First-principles data

Ce$_{2}$FeReN$_{6}$ (P2$_{1}$/c) / DFT (r2SCAN) / largest atomic moment 2.05 μB / magnetisation 0.23 T / size of the spin polarisation at Fermi level 23 % / lead of parallel spins over the best other order 8 meV per magnetic atom
Gd$_{6}$CoSi$_{3}$ (Immm) / DFT (r2SCAN) / largest atomic moment 7.44 μB / magnetisation 2.23 T / size of the spin polarisation at Fermi level 31 %
RuO(SeO$_{3}$) (C2/m) / r2SCAN+rVV10 / largest atomic moment 0.59 μB / magnetisation 0.00 T / lead of parallel spins over the best other order -73 meV per magnetic atom
MnSbF$_{8}$ (C2) / r2SCANh / largest atomic moment 3.12 μB / magnetisation 0.00 T / lead of parallel spins over the best other order -1 meV per magnetic atom
CaFeVO4 (Pnma) / r2SCAN+U / largest atomic moment 3.66 μB / magnetisation 0.40 T / lead of parallel spins over the best other order -132 meV per magnetic atom
Ac$_{2}$Cu$_{2}$O$_{5}$ (Pbam) / DFT (r2SCAN) / largest atomic moment 0.50 μB / magnetisation 0.00 T / lead of parallel spins over the best other order -87 meV per magnetic atom
AgCr2OF5 (P4/mbm) / r2SCAN+U / largest atomic moment 2.34 μB / magnetisation 0.00 T / lead of parallel spins over the best other order -65 meV per magnetic atom
Ra2ReTcO6 (Fm-3m) / DFT (r2SCAN) / largest atomic moment 1.45 μB / magnetisation 0.00 T
Ba$_{2}$MnPt$_{3}$ (P6$_{3}$/mmc) / r2SCAN+rVV10 / largest atomic moment 4.19 μB / magnetisation 0.00 T / size of the spin polarisation at Fermi level 0.0 % / lead of parallel spins over the best other order -40 meV per magnetic atom
Co5Mn2O8 (Immm) / r2SCAN+U / largest atomic moment 4.19 μB / magnetisation 0.38 T / lead of parallel spins over the best other order -57 meV per magnetic atom
VF$_{2}$ (P4$_{2}$/mnm) / DFT-PBE / largest atomic moment 2.22 μB / magnetisation 0.00 T / lead of parallel spins over the best other order -23 meV per magnetic atom
MgFeSn$_{2}$O$_{6}$ (P1) / r2SCAN+U / largest atomic moment 3.42 μB / magnetisation 0.00 T / lead of parallel spins over the best other order -1 meV per magnetic atom
EuSeO$_{3}$ (P$\bar{1}$) / hybrid DFT (HSE06) / largest atomic moment 6.78 μB / magnetisation 0.89 T / lead of parallel spins over the best other order 0.0 meV per magnetic atom
SrMnO2 (P4/mmm) / r2SCAN+rVV10 / largest atomic moment 3.04 μB / magnetisation 0.00 T / size of the spin polarisation at Fermi level 0.0 % / lead of parallel spins over the best other order -11 meV per magnetic atom
Ca$_{3}$RhO$_{6}$ (P2$_{1}$/c) / DFT (r2SCAN) / largest atomic moment 1.27 μB / magnetisation 0.00 T / lead of parallel spins over the best other order -20 meV per magnetic atom
MnCoB (P$\bar{6}$2m) / DFT (r2SCAN) / largest atomic moment 2.99 μB / magnetisation 1.69 T / size of the spin polarisation at Fermi level 38 % / lead of parallel spins over the best other order 126.8 meV per magnetic atom